Calculated properties

| Compound | Case | Functional | Remark | Result |
|---|---|---|---|---|
| gas-phase reaction HI → H + I | - | rev-vdW-DF2//PBE0-D3(BJ) | not checked against measurements | reaction enthalpy at 298 K 301.2 kJ/mol |
| gas-phase reaction SiI3CH3 → CH3 + SiI3 | - | optB88-vdW//PBE0-D3(BJ) | not checked against measurements | reaction enthalpy at 298 K 321.9 kJ/mol |
| the gas-phase reaction Al(CH3O)(CH3)2 → AlH(CH3)2 + HCHO | - | RPBE//PBE0-D3(BJ) | the same calculation in ωB97M-V missed its lab check | reaction enthalpy at 298 K 190.9 kJ/mol |
| gas-phase reaction ScCp2Cl → ScCp2 + Cl | - | ωB97M(2)//PBE0-D3(BJ) | not checked against measurements | reaction enthalpy at 298 K 496.1 kJ/mol |
| gas-phase reaction GeH3(OEt) → GeH3(OH) + C2H4 | - | CCSD(T)//PBE0-D3(BJ) | not checked against measurements | reaction enthalpy at 298 K 54.2 kJ/mol |
| gas-phase abstraction Ir(acac)(cod) + H → Ir(CH3C(O)CHC(CH2)O)(cod) + H2 | acac: acetylacetonate, cod: 1,5-cyclooctadiene | PW6B95-D3(BJ)//ωB97X-D3(BJ) | the same calculation in ωB97M-V missed its lab check on transition metals' reaction enthalpies | reaction enthalpy at 298 K -45.1 kJ/mol |
| formation of RuO$_{3}$(NH$_{2}$)(OH) from RuO$_{4}$ and NH$_{3}$ via gas-phase addition | - | PBE0-D3(BJ)//ωB97X-D3(BJ) | not checked against measurements; a species has a lower, rearranged form | reaction enthalpy at 298 K 92.9 kJ/mol |
| gas-phase reaction TiCp2Cl2 + H2O → TiCp2Cl(OH) + HCl | - | r2SCAN-D4//PBE0-D3(BJ) | not checked against measurements | reaction enthalpy at 298 K 37.8 kJ/mol |
| gas-phase reaction BH2N(CH3)2 → CH3NCH2 + BH3 | - | r2SCAN+rVV10//PBE0-D3(BJ) | not checked against measurements | reaction enthalpy at 298 K 268.8 kJ/mol |
| gas-phase abstraction Al(CH3CH(CH3)O)(CH3)2 + CH3 → Al(CH3C(CH3)O)(CH3)2 + CH4 | - | PW6B95-D3(BJ)//ωB97X-D3(BJ) | - | reaction enthalpy at 298 K -63.4 kJ/mol |
| the gas-phase ligand exchange SnCl4 + AlH3 → SnHCl3 + AlH2Cl | - | r2SCAN-D4//ωB97X-D3(BJ) | not checked against measurements | reaction enthalpy at 298 K -96.4 kJ/mol |
| gas-phase reaction HfCpCl3 + cyclo[NHSiH2NHSiH2] → Hf(NHSiH2NHSiH2Cl)CpCl2 | second reactant: a molecular model of a silazane ring of two Si; surface modeled: silicon nitride | ωB97M-V//ωB97X-D3(BJ) | not checked against measurements; the new group bends back onto the metal, which a surface may not allow; a structure keeps a stray imaginary mode | reaction enthalpy at 298 K -83.1 kJ/mol; Gibbs energy of reaction at 100 °C and 1 bar -12.1 kJ/mol; Gibbs energy of reaction at 200 °C and 1 bar 7.6 kJ/mol; Gibbs energy of reaction at 300 °C and 1 bar 27.3 kJ/mol; Gibbs energy of reaction at 400 °C and 1 bar 46.9 kJ/mol |
| formation of MoO$_{2}$Br and SiH$_{3}$Br from MoO$_{2}$Br$_{2}$ and SiH$_{3}$ via gas-phase abstraction | - | ωB97M-V//ωB97X-D3(BJ) | this method missed its lab check on transition metals' reaction enthalpies | reaction enthalpy at 298 K -55.2 kJ/mol; Gibbs energy of reaction at 100 °C and 1 bar -62.5 kJ/mol; Gibbs energy of reaction at 200 °C and 1 bar -64.3 kJ/mol; Gibbs energy of reaction at 300 °C and 1 bar -66.1 kJ/mol; Gibbs energy of reaction at 400 °C and 1 bar -67.9 kJ/mol |
| gas-phase reaction MoOF4 + Si(OH)(OSiH3)3 → MoO(OH)F3 + SiF(OSiH3)3 | second reactant: a molecular model of a lone silanol; surface modeled: silica | ωB97M-V//ωB97X-D3(BJ) | not checked against measurements | reaction enthalpy at 298 K -16.4 kJ/mol; Gibbs energy of reaction at 100 °C and 1 bar -15.8 kJ/mol; Gibbs energy of reaction at 200 °C and 1 bar -15.9 kJ/mol; Gibbs energy of reaction at 300 °C and 1 bar -16.0 kJ/mol; Gibbs energy of reaction at 400 °C and 1 bar -16.2 kJ/mol |
| gas-phase reaction W(C6H6)2 → W(cyclo[CCHCHCHCHCH])(C6H6) + H | - | optB88-vdW//PBE0-D3(BJ) | not checked against measurements | reaction enthalpy at 298 K 389.7 kJ/mol |
| gas-phase reaction NbH(NMe2)4 → Nb(NMe2)3 + HNMe2 | - | r2SCAN-D4//PBE0-D3(BJ) | not checked against measurements | reaction enthalpy at 298 K 171.2 kJ/mol |